Calculated properties

CsPt2Te3 [R-3m] was studied in r2SCAN, where its directional harmonic mean hole mass ⟨1/m_h*⟩⁻¹ equals 0.789 m0.